Relaxed structures from a DFT study of a Ga vacancy near the interface of Si3N4 on the polar faces of Al0.25Ga0.75N

They can include metastable forms and reference structures, such as a clean host or a free molecule. Learned potentials proposed many of the starting structures, and made any amorphous part.

A periodic cell (Al20Ga54H21N146Si50, charge -2, net moment 1 μB), relaxed in r2SCAN:
291
Lattice="11.4786 0 0 -0.4415 11.4701 0 -0.3003 -0.2072 23.7841" pbc="T T T"
H 7.279 10.319 0.011
N 10.198 1.199 0.47
N 0.042 6.631 0.535
N 9.173 4.409 0.674
N 6.99 1.978 0.769
N 3.832 2.714 0.83
N 0.75 3.521 0.833
N 6.091 5.025 0.763
N 2.125 8.898 0.832
N 10.563 9.681 0.812
N 4.304 11.079 0.771
N 1.636 0.415 0.926
N 3.102 5.805 0.923
N 8.304 7.371 0.909
N 5.244 8.041 0.9
N 7.47 10.422 0.997
Ga 8.739 2.496 1.248
Ga 10.141 7.858 1.333
Al 9.251 10.967 1.316
Ga 6.538 0.277 1.425
Ga 3.356 0.893 1.44
Al 0.407 1.676 1.356
Ga 5.69 3.185 1.4
Ga 10.951 4.871 1.401
Ga 7.836 5.574 1.446
Al 4.761 6.268 1.448
Ga 1.793 7.047 1.376
Al 0.84 10.189 1.412
Ga 2.581 4.1 1.458
Ga 6.987 8.632 1.541
Ga 3.901 9.33 1.494
N 8.791 2.51 3.245
N 9.23 10.934 3.225
N 0.36 1.75 3.265
N 10.966 4.842 3.304
N 10.105 7.84 3.282
N 0.862 10.075 3.315
N 6.527 0.204 3.364
N 3.488 0.952 3.38
N 5.662 3.318 3.35
N 2.577 4.056 3.397
N 7.824 5.545 3.36
N 4.823 6.326 3.362
N 1.738 7.109 3.362
N 6.948 8.611 3.442
N 3.897 9.318 3.412
Ga 1.683 0.439 3.941
Ga 6.998 2.01 3.943
Al 3.042 5.827 3.938
Ga 10.55 9.645 3.943
Ga 10.1 1.236 3.953
Ga 3.901 2.752 3.998
Ga 0.806 3.513 3.975
Ga 9.202 4.283 3.956
Al 6.087 5.055 3.978
Ga -0.033 6.607 4
Ga 8.335 7.341 3.985
Al 5.216 8.076 4.018
Al 2.136 8.855 4.003
Ga 7.458 10.432 3.979
Ga 4.344 11.142 4.042
N 3 5.839 5.848
N 1.691 0.452 5.899
N 10.099 1.219 5.894
N 6.987 1.954 5.899
N 3.893 2.747 5.931
N 0.777 3.536 5.916
N 9.253 4.293 5.889
N 6.105 5.04 5.852
N -0.029 6.553 5.933
N 8.339 7.357 5.904
N 5.19 8.126 5.886
N 2.163 8.851 5.892
N 10.538 9.644 5.879
N 7.425 10.454 5.916
N 4.369 11.126 5.982
Al 6.55 0.207 6.544
Ga 8.765 2.494 6.528
Ga 5.67 3.259 6.548
Ga 2.566 4.05 6.547
Al 10.983 4.797 6.534
Ga 7.877 5.556 6.512
Ga 4.776 6.318 6.537
Al 1.721 7.093 6.506
Ga 6.981 8.637 6.522
Al 3.892 9.359 6.538
Ga 3.449 0.959 6.582
Ga 0.384 1.732 6.585
Ga 10.115 7.869 6.57
Ga 0.824 10.134 6.592
Ga 9.219 10.903 6.575
N 6.533 0.215 8.436
N 10.987 4.77 8.404
N 7.831 5.539 8.422
N 1.738 7.097 8.37
N 6.946 8.627 8.44
N 3.925 9.328 8.417
N 3.419 0.998 8.534
N 0.419 1.69 8.54
N 8.756 2.49 8.454
N 5.628 3.281 8.493
N 2.607 4.005 8.496
N 4.834 6.314 8.48
N 10.111 7.898 8.483
N 0.842 10.179 8.542
N 9.218 10.896 8.505
Ga 9.204 4.308 9.039
Ga 10.086 1.215 9.136
Ga 6.983 1.994 9.105
Al 3.895 2.757 9.116
Al 6.119 5.035 9.066
Ga 3.013 5.824 9.116
Ga -0.041 6.599 9.095
Ga 8.336 7.358 9.091
Al 5.233 8.092 9.051
Ga 2.147 8.848 9.133
Ga 7.436 10.399 9.094
Ga 4.309 11.128 9.075
Al 1.711 0.436 9.205
Ga 0.828 3.517 9.167
Ga 10.546 9.639 9.331
N 6.127 4.976 10.948
N 0.13 6.5 10.919
N 8.206 7.343 10.924
N 5.184 8.107 10.927
N 3.907 2.765 11.013
N 9.189 4.306 10.955
N 7.429 10.422 11.043
N 4.266 11.055 11.015
N 1.732 0.47 11.131
N 10.051 1.331 11.064
N 7.033 1.978 11.073
N 3.019 5.839 11.053
N 2.177 8.808 11.094
N 0.821 3.453 11.155
N 10.595 9.921 11.217
Ga 10.966 4.891 11.507
Ga 6.479 0.156 11.586
Al 8.782 2.592 11.587
Ga 5.672 3.237 11.63
Ga 7.876 5.645 11.559
Ga 4.819 6.279 11.55
Ga 7.005 8.593 11.552
Al 3.912 9.27 11.613
Ga 3.497 0.978 11.695
Al 0.347 1.68 11.665
Al 1.663 7.056 11.665
Ga 9.161 11.004 11.732
Ga 2.59 4.069 11.768
Ga 0.879 10.082 11.859
H 3.91 1.192 13.329
H 0.199 1.498 13.251
N 6.078 -0.032 13.414
N 8.919 2.968 13.402
N 10.774 5.231 13.451
N 8.074 5.799 13.493
N 5.013 6.119 13.463
N 6.957 8.321 13.466
N 1.42 7.14 13.563
N 9.999 7.929 13.594
N 4.051 8.697 13.576
N 5.569 3.161 13.718
N 2.952 4.27 13.657
N 8.993 0.025 13.82
N 1.581 9.83 13.838
H -0.023 4.576 13.86
Si 9.138 4.593 13.929
Si 8.379 7.441 13.945
H 6.542 3.388 13.951
Si 5.484 7.631 14.04
H 4.261 9.635 13.956
Si -0.201 6.857 14.071
Si 4.557 4.662 14.197
H 0.422 2.667 14.272
Si 2.383 8.347 14.317
H 9.296 10.988 14.339
Si 5.514 1.322 14.375
Si 6.935 11.199 14.482
Si 8.796 1.732 14.564
N 0.54 3.392 14.997
N 7.201 1.397 15.123
Si 2.165 3.897 15.108
Si 0.89 10.606 15.112
N 1.507 0.812 15.383
N 10.663 10.65 15.543
N 9.193 4.344 15.604
N 3.354 2.733 15.715
N 8.475 7.885 15.689
N 4.625 0.444 15.771
N 10.065 1.847 15.778
N 5.687 7.657 15.764
N 6.575 10.19 15.795
N 4.705 4.831 15.942
N -0.373 6.811 15.857
Si 10.601 3.468 16.012
N 2.803 8.049 16.026
Si -0.124 0.817 16.122
Si 3.007 1.171 16.148
N 1.949 5.248 16.249
H 9.062 5.15 16.199
Si 7.036 8.602 16.273
Si 9.809 7.597 16.724
Si 4.532 3.34 16.827
Si 4.371 7.932 16.753
N 1.284 10.043 16.77
Si 5.252 10.867 16.767
H 6.391 2.039 16.888
Si 3.445 5.392 17.046
Si 0.498 5.764 16.986
Si -0.367 10.212 17.157
Si 2.507 9.168 17.448
N 4.246 9.576 17.407
N 11.066 4.216 17.46
N 5.69 2.357 17.569
H 6.805 6.053 17.683
N 2.586 1.35 17.801
N 10.302 8.923 17.794
N -0.157 0.328 17.864
N 9.395 6.45 17.929
N 6.856 0.124 18.032
N 4.056 6.696 17.955
N 7.09 8.768 18
N 3.496 4.005 18.057
H 2.01 0.623 18.196
N 0.606 6.747 18.44
H 8.764 2.139 18.458
Si 7.927 6.001 18.633
Si 7.371 10.36 18.726
Si 2.663 2.738 18.789
Si 10.058 3.892 18.893
Si 5.925 1.281 18.996
N 9.63 2.212 18.988
N 8.349 4.437 19.185
Si 10.563 6.517 19.21
N 2.105 8.848 19.195
Si 10.354 0.69 19.274
N 8.974 10.673 19.367
Si 10.109 9.298 19.491
Si 6.499 8.129 19.56
Si 4.269 6.281 19.669
N 4.977 -0.05 19.81
N 1.282 3.03 19.817
Si 1.601 7.269 19.791
N 10.918 4.983 19.927
N 3.785 2.318 19.999
N 5.421 4.91 20.021
N 2.559 5.861 20.132
N 7.497 6.866 20.093
N 4.893 7.926 20.125
N 6.39 2.487 20.22
N 9.901 7.772 20.168
N 6.635 9.757 20.166
Si 7.104 4.054 20.284
N 2.138 0.319 20.371
Si 1.715 10.063 20.434
Si 1.113 4.656 20.462
N -0.031 9.89 20.455
Si 3.77 0.751 20.649
Si 4.887 3.377 20.608
Si 4.781 9.744 20.65
Si 1.122 1.6 20.905
N 10.982 0.939 20.998
H -0.391 10.706 20.966
Si 8.693 7.374 21.314
N 0.703 7.371 21.419
H 0.161 8.234 21.376
N 3.138 9.879 21.529
Si 7.259 10.096 21.764
N 8.364 0.285 22.015
N 7.348 4.323 22.027
N 0.766 4.83 22.178
N 9.543 6.032 22.213
N 8.205 8.748 22.167
N 4.071 0.944 22.329
N 4.51 3.65 22.268
N 5.53 10.152 22.256
H 7.565 0.821 22.375
Si 9.806 1.258 22.375
N 1.666 2.301 22.39
N 10.106 3.038 22.376
H 5.476 6.141 22.392
Si -0.165 6.245 22.501
Si 8.956 4.406 22.686
Si 5.766 4.75 22.796
Si 4.049 10.83 22.808
Si 3.422 2.415 22.895
Si 0.369 3.351 22.896
H 1.9 8.669 23.595
H 10.211 9.451 23.572
H 7.948 7.321 23.683
H 4.972 7.893 23.664

A periodic cell (Al20Ga54H21N146Si50, charge -1), relaxed in r2SCAN:
291
Lattice="11.4786 0 0 -0.4415 11.4701 0 -0.3003 -0.2072 23.7841" pbc="T T T"
H 7.264 10.298 0.01
N 10.197 1.193 0.469
N 0.039 6.619 0.532
N 9.172 4.399 0.671
N 6.989 1.963 0.773
N 3.833 2.702 0.834
N 0.752 3.51 0.83
N 6.092 5.012 0.771
N 2.122 8.881 0.831
N 10.557 9.665 0.812
N 4.302 11.069 0.768
N 1.633 0.399 0.931
N 3.1 5.783 0.93
N 8.299 7.353 0.909
N 5.237 8.024 0.901
N 7.464 10.406 0.994
Ga 8.738 2.481 1.241
Al 0.404 1.663 1.348
Ga 10.136 7.839 1.325
Al 9.245 10.952 1.307
Ga 6.534 0.262 1.424
Ga 3.355 0.879 1.435
Ga 5.688 3.169 1.401
Ga 10.949 4.853 1.395
Ga 7.834 5.553 1.448
Al 4.758 6.249 1.449
Ga 1.791 7.027 1.367
Al 0.835 10.171 1.406
Ga 2.578 4.079 1.461
Ga 6.981 8.614 1.533
Ga 3.898 9.317 1.485
N 8.783 2.477 3.247
N 9.22 10.905 3.226
N 0.351 1.719 3.264
N 10.959 4.804 3.303
N 10.095 7.805 3.282
N 0.852 10.044 3.316
N 6.517 0.176 3.368
N 3.48 0.921 3.382
N 5.654 3.282 3.357
N 2.571 4.02 3.403
N 7.817 5.507 3.363
N 4.817 6.294 3.366
N 1.733 7.076 3.359
N 6.937 8.581 3.438
N 3.89 9.291 3.409
Ga 1.675 0.411 3.929
Ga 10.092 1.207 3.947
Ga 6.991 1.978 3.948
Al 3.036 5.79 3.932
Ga 10.537 9.611 3.926
Ga 3.895 2.716 4.002
Ga 0.8 3.477 3.973
Ga 9.196 4.245 3.954
Al 6.078 5.017 3.976
Ga -0.035 6.565 3.981
Ga 8.317 7.304 3.968
Al 5.205 8.044 4.012
Al 2.13 8.82 3.988
Ga 7.445 10.401 3.968
Ga 4.334 11.111 4.042
N 2.991 5.788 5.847
N 1.677 0.406 5.902
N 10.089 1.172 5.9
N 6.98 1.909 5.915
N 3.881 2.694 5.943
N 0.769 3.478 5.921
N 9.245 4.237 5.894
N 6.091 4.986 5.853
N -0.031 6.491 5.919
N 8.31 7.301 5.893
N 5.174 8.083 5.886
N 2.153 8.805 5.884
N 10.518 9.588 5.881
N 7.408 10.413 5.915
N 4.356 11.084 5.991
Ga 8.757 2.442 6.545
Ga 2.556 3.999 6.548
Al 10.976 4.735 6.528
Ga 7.861 5.493 6.501
Ga 4.767 6.268 6.529
Al 1.716 7.042 6.494
Ga 10.095 7.779 6.497
Ga 6.962 8.596 6.51
Al 3.879 9.316 6.535
Ga 0.822 10.085 6.539
Ga 9.193 10.864 6.539
Al 6.534 0.164 6.554
Ga 3.433 0.909 6.593
Ga 0.37 1.681 6.597
Ga 5.656 3.209 6.557
N 10.983 4.697 8.4
N 7.817 5.459 8.414
N 1.736 7.045 8.361
N 10.08 7.765 8.424
N 6.923 8.587 8.43
N 3.895 9.281 8.418
N 6.522 0.161 8.454
N 8.76 2.412 8.486
N 5.609 3.216 8.51
N 2.591 3.942 8.502
N 4.828 6.255 8.475
N 0.805 10.102 8.531
N 9.202 10.827 8.511
N 3.377 0.922 8.557
N 0.393 1.617 8.566
Ga 9.202 4.246 9.047
Al 5.206 8.037 9.032
Ga 10.513 9.51 8.999
Ga 6.973 1.942 9.125
Al 3.87 2.685 9.129
Al 6.107 4.971 9.076
Ga 3.013 5.76 9.109
Ga -0.027 6.508 9.074
Ga 8.281 7.281 9.051
Ga 2.133 8.784 9.148
Ga 7.411 10.347 9.126
Ga 4.292 11.074 9.095
Al 1.667 0.355 9.228
Ga 10.075 1.138 9.19
Ga 0.819 3.45 9.182
N 0.155 6.455 10.893
N 8.185 7.319 10.873
N 5.149 8.058 10.905
N 3.87 2.669 11.024
N 9.21 4.244 10.963
N 6.138 4.921 10.966
N 3.034 5.776 11.046
N 4.25 11.006 11.036
N 10.047 1.134 11.146
N 7.036 1.938 11.092
N 2.147 8.771 11.106
N 7.423 10.384 11.08
N 1.589 0.281 11.155
N 0.808 3.378 11.177
Ga 10.98 4.862 11.518
Ga 6.958 8.546 11.496
Ga 6.454 0.133 11.619
Al 8.792 2.528 11.624
Ga 5.643 3.176 11.629
Ga 7.903 5.63 11.557
Ga 4.828 6.233 11.551
Al 1.695 7.001 11.643
Al 3.895 9.226 11.612
Ga 3.409 0.872 11.744
Al 0.326 1.605 11.72
Ga 2.593 4.009 11.778
Ga 9.098 10.86 11.994
Ga 0.857 9.936 12.079
N 10.432 9.447 12.404
H 3.609 1.075 13.312
H 0.205 1.495 13.305
N 10.1 8.245 13.297
N 8.928 3.036 13.418
N 10.797 5.36 13.439
N 6.97 8.414 13.42
N 6.084 0.089 13.46
N 8.204 5.967 13.471
N 5.077 6.132 13.459
N 1.46 7.215 13.524
N 2.97 4.318 13.65
N 4.096 8.706 13.57
N 5.561 3.165 13.737
Si 8.464 7.651 13.839
N 8.988 0.078 13.904
H 6.544 3.404 13.918
Si 9.18 4.693 13.93
H 0.026 4.763 13.894
H 4.307 9.65 13.936
N 1.677 9.862 13.92
Si -0.184 7.047 13.961
Si 5.538 7.654 14.032
H 0.425 2.733 14.238
Si 4.57 4.696 14.207
Si 2.448 8.368 14.343
H 9.296 11.06 14.447
Si 5.598 1.412 14.485
Si 6.933 11.268 14.533
Si 8.816 1.814 14.611
N 0.548 3.461 14.959
Si 2.176 3.946 15.099
N 7.236 1.472 15.202
Si 0.932 10.649 15.154
N 1.532 0.859 15.399
N 9.211 4.404 15.594
N 8.528 8.02 15.609
N 10.698 10.695 15.558
N 3.367 2.786 15.716
N 4.652 0.512 15.802
N 10.099 1.904 15.792
N -0.374 6.927 15.771
N 5.73 7.694 15.753
N 6.57 10.236 15.807
N 4.712 4.88 15.946
Si 10.626 3.529 15.995
N 2.842 8.068 16.035
Si -0.095 0.864 16.139
Si 3.027 1.227 16.16
H 9.089 5.201 16.204
N 1.956 5.31 16.221
Si 7.071 8.652 16.257
Si 9.821 7.685 16.683
Si 4.537 3.394 16.844
Si 4.414 7.962 16.757
N 1.316 10.082 16.799
Si 5.261 10.906 16.796
H 6.421 2.122 16.928
Si 0.497 5.85 16.928
Si 3.44 5.442 17.043
Si -0.339 10.261 17.178
N 11.084 4.287 17.433
N 4.268 9.604 17.411
Si 2.533 9.189 17.464
N 5.697 2.418 17.592
H 6.812 6.087 17.657
N 2.604 1.397 17.807
N 10.313 8.975 17.793
N -0.132 0.377 17.875
N 9.4 6.509 17.873
N 6.866 0.166 18.039
N 4.078 6.732 17.955
N 7.12 8.804 17.986
N 3.484 4.055 18.056
H 2.048 0.658 18.208
N 0.612 6.808 18.396
H 8.761 2.19 18.497
Si 7.941 6.042 18.598
Si 7.387 10.399 18.725
Si 2.671 2.78 18.797
Si 10.076 3.939 18.871
Si 5.932 1.32 19.008
N 9.655 2.26 18.978
N 8.362 4.481 19.162
Si 10.57 6.565 19.166
N 2.124 8.872 19.2
Si 10.366 0.733 19.276
N 8.986 10.716 19.364
Si 6.513 8.158 19.546
Si 10.116 9.335 19.492
Si 4.279 6.309 19.669
N 4.988 -0.021 19.808
N 1.285 3.058 19.817
Si 1.602 7.296 19.777
N 10.934 5.037 19.899
N 3.799 2.35 19.999
N 5.426 4.939 20.024
N 2.559 5.891 20.117
N 7.508 6.889 20.068
N 9.904 7.799 20.147
N 4.909 7.955 20.118
N 6.409 2.523 20.225
N 6.647 9.783 20.157
Si 7.114 4.101 20.271
N 2.149 0.343 20.365
Si 1.727 10.086 20.437
Si 1.117 4.687 20.453
N -0.021 9.914 20.457
Si 3.78 0.779 20.646
Si 4.903 3.403 20.617
Si 4.792 9.765 20.646
Si 1.132 1.622 20.901
N 10.993 0.961 20.996
H -0.377 10.734 20.965
Si 8.701 7.391 21.299
N 0.702 7.388 21.41
H 0.16 8.252 21.371
N 3.148 9.895 21.526
Si 7.268 10.113 21.759
N 8.371 0.301 22.008
N 7.354 4.351 22.022
N 0.767 4.842 22.169
N 9.546 6.046 22.203
N 8.213 8.763 22.157
N 4.081 0.957 22.328
N 4.517 3.663 22.276
N 5.541 10.169 22.251
H 7.57 0.836 22.367
Si 9.811 1.27 22.37
N 1.676 2.314 22.39
N 10.112 3.05 22.374
H 5.479 6.154 22.413
Si -0.166 6.255 22.489
Si 8.959 4.418 22.681
Si 5.773 4.759 22.803
Si 4.055 10.839 22.802
Si 3.429 2.424 22.897
Si 0.375 3.362 22.89
H 1.894 8.654 23.593
H 10.202 9.434 23.572
H 7.943 7.289 23.68
H 4.963 7.867 23.664

A periodic cell (Al20Ga54H21N146Si50, charge -1), relaxed in r2SCAN:
291
Lattice="11.4786 0 0 -0.4415 11.4701 0 -0.3003 -0.2072 23.7841" pbc="T T T"
H 7.285 10.318 0.017
N 10.205 1.198 0.475
N 0.049 6.629 0.539
N 9.18 4.407 0.679
N 6.997 1.977 0.777
N 3.838 2.713 0.836
N 0.757 3.519 0.838
N 6.098 5.024 0.768
N 2.132 8.896 0.838
N 10.57 9.679 0.817
N 4.31 11.078 0.777
N 1.643 0.414 0.937
N 3.109 5.803 0.935
N 8.311 7.369 0.916
N 5.25 8.04 0.907
N 7.476 10.421 1.003
Ga 8.747 2.494 1.247
Ga 10.148 7.856 1.334
Al 9.258 10.966 1.316
Ga 6.544 0.276 1.427
Ga 3.364 0.891 1.442
Al 0.413 1.675 1.357
Ga 5.696 3.185 1.401
Ga 10.958 4.87 1.402
Ga 7.843 5.571 1.448
Ga 1.799 7.046 1.377
Al 0.847 10.187 1.414
Ga 2.587 4.097 1.459
Al 4.769 6.267 1.45
Ga 6.994 8.63 1.543
Ga 3.908 9.328 1.496
N 9.237 10.932 3.231
N 0.366 1.748 3.271
N 8.798 2.508 3.25
N 10.973 4.841 3.31
N 10.111 7.838 3.288
N 0.868 10.073 3.321
N 6.534 0.202 3.37
N 3.496 0.95 3.385
N 5.669 3.316 3.355
N 2.584 4.053 3.402
N 7.832 5.543 3.366
N 4.83 6.325 3.368
N 1.744 7.108 3.369
N 6.955 8.609 3.447
N 3.904 9.317 3.418
Ga 1.69 0.438 3.935
Ga 7.004 2.009 3.939
Al 3.049 5.825 3.934
Ga 10.555 9.643 3.94
Ga 10.106 1.235 3.951
Ga 3.909 2.75 3.996
Ga 0.813 3.511 3.972
Ga 9.209 4.28 3.954
Al 6.094 5.053 3.977
Ga -0.026 6.605 3.997
Ga 8.342 7.339 3.982
Al 5.223 8.074 4.017
Al 2.143 8.853 4.002
Ga 7.465 10.431 3.976
Ga 4.351 11.14 4.041
N 1.698 0.449 5.901
N 10.105 1.216 5.899
N 6.994 1.952 5.903
N 3.9 2.744 5.934
N 0.784 3.534 5.92
N 9.261 4.29 5.894
N 6.112 5.037 5.856
N 3.007 5.837 5.851
N -0.022 6.551 5.94
N 8.346 7.354 5.91
N 5.197 8.124 5.89
N 2.17 8.849 5.897
N 10.544 9.641 5.884
N 7.432 10.453 5.92
N 4.376 11.124 5.987
Al 6.556 0.206 6.541
Ga 8.771 2.49 6.523
Ga 5.676 3.255 6.543
Ga 2.574 4.047 6.539
Al 10.99 4.793 6.528
Ga 7.883 5.551 6.502
Ga 4.783 6.316 6.53
Al 1.73 7.091 6.5
Ga 6.985 8.638 6.512
Al 3.899 9.358 6.535
Ga 3.457 0.957 6.577
Ga 0.392 1.729 6.577
Ga 10.123 7.865 6.555
Ga 0.833 10.133 6.581
Ga 9.223 10.902 6.566
N 6.541 0.211 8.439
N 10.996 4.77 8.408
N 7.839 5.538 8.422
N 1.743 7.095 8.374
N 6.953 8.627 8.439
N 3.931 9.324 8.419
N 3.424 0.994 8.534
N 0.424 1.688 8.541
N 8.764 2.488 8.457
N 5.636 3.279 8.496
N 2.615 4.003 8.495
N 4.84 6.312 8.482
N 10.119 7.896 8.487
N 0.845 10.175 8.543
N 9.225 10.893 8.508
Ga 9.21 4.303 9.034
Ga 8.334 7.355 9.045
Al 5.238 8.089 9.045
Ga 10.093 1.216 9.129
Ga 6.988 1.992 9.1
Al 3.902 2.752 9.113
Al 6.123 5.031 9.059
Ga 3.025 5.818 9.107
Ga -0.031 6.592 9.061
Ga 2.157 8.847 9.13
Ga 7.439 10.399 9.093
Ga 4.315 11.127 9.074
Al 1.718 0.436 9.195
Ga 0.841 3.511 9.156
Ga 10.555 9.647 9.291
N 0.164 6.473 10.903
N 8.172 7.332 10.888
N 5.198 8.097 10.928
N 3.91 2.76 11.011
N 9.198 4.302 10.955
N 6.136 4.98 10.951
N 7.433 10.42 11.05
N 4.269 11.05 11.015
N 1.719 0.458 11.122
N 10.06 1.315 11.064
N 7.039 1.976 11.071
N 3.014 5.837 11.051
N 2.188 8.806 11.095
N 0.831 3.457 11.151
N 10.611 9.947 11.21
Ga 10.97 4.864 11.528
Ga 6.474 0.161 11.591
Al 8.784 2.583 11.588
Ga 5.675 3.227 11.633
Ga 7.883 5.627 11.578
Ga 4.823 6.276 11.557
Ga 7.002 8.605 11.572
Al 3.926 9.27 11.619
Ga 3.494 0.97 11.713
Al 0.353 1.68 11.668
Al 1.69 7.065 11.689
Ga 2.605 4.06 11.777
Ga 9.137 11.017 11.768
Ga 0.921 10.083 11.889
H 0.207 1.492 13.249
H 3.827 1.159 13.31
N 6.089 -0.012 13.421
N 8.923 2.956 13.399
N 9.982 7.804 13.439
N 10.788 5.199 13.45
N 8.085 5.792 13.498
N 5.035 6.108 13.463
N 6.972 8.311 13.466
N 1.412 7.141 13.562
N 4.058 8.687 13.575
N 5.578 3.146 13.727
N 2.963 4.279 13.662
N 9.01 0.009 13.817
N 1.584 9.826 13.836
H 6.552 3.382 13.947
H -0.013 4.547 13.873
Si 9.151 4.578 13.938
Si 8.412 7.451 13.962
Si 5.497 7.626 14.049
H 4.262 9.622 13.966
Si -0.227 6.855 14.057
Si 4.568 4.656 14.211
H 0.442 2.655 14.289
Si 2.384 8.336 14.327
Si 5.565 1.33 14.418
H 9.312 10.981 14.354
Si 6.947 11.187 14.488
Si 8.818 1.727 14.571
N 0.554 3.387 15.006
N 7.233 1.388 15.14
Si 2.175 3.902 15.119
Si 0.901 10.605 15.117
N 1.522 0.809 15.381
N 10.673 10.647 15.539
N 9.202 4.332 15.608
N 3.368 2.738 15.713
N 8.48 7.895 15.694
N 4.644 0.455 15.775
N 10.084 1.842 15.774
N 5.695 7.655 15.766
N 6.582 10.185 15.797
N 4.716 4.834 15.949
N -0.37 6.805 15.851
Si 10.615 3.463 16.023
N 2.811 8.046 16.025
Si -0.108 0.813 16.13
Si 3.019 1.177 16.148
H 9.065 5.136 16.206
N 1.958 5.253 16.25
Si 7.042 8.599 16.287
Si 9.818 7.594 16.726
Si 4.542 3.343 16.838
Si 4.378 7.931 16.758
N 1.291 10.036 16.766
Si 5.264 10.867 16.779
H 6.413 2.052 16.91
Si 0.504 5.768 16.987
Si 3.451 5.394 17.055
Si -0.361 10.206 17.158
N 4.25 9.577 17.402
N 11.077 4.216 17.465
Si 2.512 9.166 17.456
N 5.699 2.362 17.579
H 6.811 6.05 17.688
N 2.594 1.354 17.798
N 10.307 8.92 17.795
N -0.148 0.324 17.863
N 9.4 6.446 17.928
N 6.86 0.124 18.036
N 4.063 6.699 17.959
N 7.09 8.769 18.008
N 3.5 4.005 18.059
H 2.027 0.621 18.197
N 0.612 6.749 18.44
H 8.759 2.141 18.483
Si 7.933 5.999 18.638
Si 7.377 10.36 18.735
Si 2.671 2.737 18.795
Si 10.066 3.891 18.9
Si 5.927 1.28 19.008
N 9.642 2.21 18.985
N 8.357 4.435 19.19
Si 10.57 6.516 19.212
N 2.112 8.848 19.197
Si 10.362 0.688 19.277
N 8.981 10.672 19.366
Si 10.115 9.296 19.494
Si 6.505 8.127 19.57
Si 4.276 6.28 19.677
N 4.984 -0.054 19.814
N 1.292 3.029 19.822
Si 1.606 7.268 19.794
N 10.928 4.983 19.93
N 3.8 2.313 19.995
N 5.427 4.908 20.024
N 2.566 5.86 20.133
N 7.503 6.863 20.098
N 4.899 7.926 20.13
N 6.4 2.484 20.228
N 9.906 7.77 20.169
N 6.642 9.756 20.174
Si 7.113 4.054 20.29
N 2.145 0.319 20.371
Si 1.721 10.063 20.439
Si 1.121 4.656 20.467
N -0.025 9.889 20.456
Si 4.896 3.375 20.614
Si 3.777 0.748 20.654
Si 4.787 9.741 20.658
Si 1.129 1.599 20.909
N 10.989 0.938 21
H -0.386 10.703 20.969
Si 8.7 7.373 21.319
N 0.71 7.37 21.42
H 0.167 8.233 21.377
N 3.143 9.879 21.534
Si 7.266 10.094 21.772
N 8.371 0.283 22.018
N 7.354 4.324 22.033
N 0.775 4.829 22.182
N 9.551 6.03 22.217
N 8.213 8.747 22.173
N 4.077 0.943 22.334
N 4.515 3.648 22.273
N 5.536 10.15 22.263
H 7.57 0.823 22.367
Si 9.812 1.256 22.377
N 1.672 2.298 22.396
N 10.113 3.036 22.38
H 5.478 6.141 22.398
Si -0.158 6.243 22.503
Si 8.962 4.405 22.689
Si 5.771 4.75 22.8
Si 4.055 10.828 22.813
Si 3.428 2.413 22.9
Si 0.375 3.35 22.899
H 1.907 8.669 23.601
H 10.218 9.449 23.577
H 7.955 7.319 23.689
H 4.979 7.892 23.67
